First-principles data

r2SCAN+rVV10 predicts that C8H7BrO2Ru (space group No. 2) has a Vzz at the Ru nucleus of 10.7 ×10²¹ V/m², an EFG asymmetry (Ru) of 0.67, an absolute value of eQV_zz/h at the ruthenium nucleus of 119 MHz, a highest NQR transition frequency for Ru of 33.2 MHz, a Vzz at the Br nucleus of 43.8 ×10²¹ V/m² and an EFG asymmetry (Br) of 0.04. r2SCAN predicts that ZrCrB4 (space group No. 55) has a Vzz at the Zr nucleus of -3.10 ×10²¹ V/m², an EFG asymmetry (Zr) of 0.07, an absolute value of eQV_zz/h at the zirconium nucleus of 13.2 MHz, a highest NQR transition frequency for Zr of 3.95 MHz, a Vzz at the Cr nucleus of -1.87 ×10²¹ V/m² and an EFG asymmetry (Cr) of 0.77. r2SCAN predicts that Mg6RuZn12 (space group No. 148) has a Vzz at the Mg nucleus of -1.62 ×10²¹ V/m², an EFG asymmetry (Mg) of 0.54, an absolute value of eQV_zz/h at the magnesium nucleus of 7.82 MHz, a highest NQR transition frequency for Mg of 2.23 MHz, a Vzz at the Ru nucleus of -4.78 ×10²¹ V/m² and an EFG asymmetry (Ru) of 0.00. r2SCAN gives MnRhAl2 (space group P4/mmm) a Vzz at the Al nucleus of -0.35 ×10²¹ V/m², an EFG asymmetry (Al) of 0.00, an absolute value of eQV_zz/h at the aluminum nucleus of 1.25 MHz and a highest NQR transition frequency for Al of 0.374 MHz. r2SCAN gives BaPtAl9 (space group No. 194) a Vzz at the Ba nucleus of -1.92 ×10²¹ V/m², an EFG asymmetry (Ba) of 0.00, an absolute value of eQV_zz/h at the barium nucleus of 11.0 MHz and a highest NQR transition frequency for Ba of 5.49 MHz. r2SCAN predicts that Sr6MgIn (space group No. 139) has a Vzz at the Mg nucleus of -0.44 ×10²¹ V/m², an EFG asymmetry (Mg) of 0.00, an absolute value of eQV_zz/h at the magnesium nucleus of 2.11 MHz, a highest NQR transition frequency for Mg of 0.633 MHz, a Vzz at the In nucleus of 2.27 ×10²¹ V/m² and an EFG asymmetry (In) of 0.00. r2SCAN predicts that Sr5Ca4Mg2 (space group No. 55) has a Vzz at the Mg nucleus of 0.78 ×10²¹ V/m², an EFG asymmetry (Mg) of 0.26, an absolute value of eQV_zz/h at the magnesium nucleus of 3.75 MHz and a highest NQR transition frequency for Mg of 1.11 MHz. r2SCAN+U predicts that Cr2O3 (chromium(III) oxide) (space group No. 60) has a Vzz at the Cr nucleus of 1.62 ×10²¹ V/m², an EFG asymmetry (Cr) of 0.85, an absolute value of eQV_zz/h at the chromium nucleus of 5.87 MHz and a highest NQR transition frequency for Cr of 3.26 MHz. r2SCAN+rVV10 predicts that ordered CsI0.625Br0.375 (space group No. 166) has a Vzz at the Br nucleus of 0.65 ×10²¹ V/m², an EFG asymmetry (Br) of 0.93, an absolute value of eQV_zz/h at the bromine nucleus of 4.83 MHz and a highest NQR transition frequency for Br of 2.74 MHz. r2SCAN predicts that HfTaCu2Si4 (space group P4mm) has a Vzz at the Hf nucleus of 2.31 ×10²¹ V/m², an EFG asymmetry (Hf) of 0.00, an absolute value of eQV_zz/h at the hafnium nucleus of 189 MHz, a highest NQR transition frequency for Hf of 40.4 MHz, a Vzz at the Ta nucleus of -8.66 ×10²¹ V/m² and an EFG asymmetry (Ta) of 0.00. r2SCAN+rVV10 gives Ba2Sr5Bi3P2 (space group No. 139) a Vzz at the Ba nucleus of -15.5 ×10²¹ V/m², an EFG asymmetry (Ba) of 0.00, an absolute value of eQV_zz/h at the barium nucleus of 88.5 MHz, a highest NQR transition frequency for Ba of 44.3 MHz, a Vzz at the P nucleus of 1.18 ×10²¹ V/m² and an EFG asymmetry (P) of 0.00. r2SCAN predicts that beta-TiCu4 has a Vzz at the Ti nucleus of 0.88 ×10²¹ V/m², an EFG asymmetry (Ti) of 0.04, an absolute value of eQV_zz/h at the titanium nucleus of 5.24 MHz and a highest NQR transition frequency for Ti of 1.12 MHz. r2SCAN+rVV10 predicts that BaGd2S4 (space group Pnma) has a Vzz at the Ba nucleus of -2.81 ×10²¹ V/m², an EFG asymmetry (Ba) of 0.95, an absolute value of eQV_zz/h at the barium nucleus of 16.0 MHz and a highest NQR transition frequency for Ba of 9.14 MHz. r2SCAN predicts that Lu6FeSb2 (space group P-62m) has a Vzz at the Fe nucleus of 0.59 ×10²¹ V/m², an EFG asymmetry (Fe) of 0.00, a Vzz at the Sb nucleus of -2.05 ×10²¹ V/m², an EFG asymmetry (Sb) of 0.00, an absolute value of eQV_zz/h at the antimony nucleus of 26.9 MHz and a highest NQR transition frequency for Sb of 8.07 MHz. r2SCAN gives ordered Cd0.5Zn0.5S (space group No. 122) a Vzz at the S nucleus of -0.84 ×10²¹ V/m², an EFG asymmetry (S) of 0.32, an absolute value of eQV_zz/h at the sulfur nucleus of 1.42 MHz and a highest NQR transition frequency for S of 0.720 MHz. r2SCAN predicts that Ag3GeO4 (space group No. 218) has a Vzz at the Ag nucleus of 10.5 ×10²¹ V/m², an EFG asymmetry (Ag) of 0.00, a Vzz at the Ge nucleus of 0.00 ×10²¹ V/m², a Vzz at the O nucleus of 5.35 ×10²¹ V/m², an EFG asymmetry (O) of 0.00 and an absolute value of eQV_zz/h at the oxygen nucleus of 3.31 MHz.